Computed values

Q: What does HSE06-D3(BJ)//r²SCAN+rVV10 give for the vacancy left by removing a top Fe atom (originally bonded to 5 F) and 3 F on 5-fold site on the FeF3(01-12) surface (1.33 nm² cell) (remark: not checked against measurements)?
A: The change in energy once the other metal atoms can change sites is -0.43 eV.